Compound, Symmetry, Functional, Average volume per atom [Å³/atom]
InAsO4, I41/amd, HSE06, 12.1
ZrRuCl6, P31m, LDA, 22.6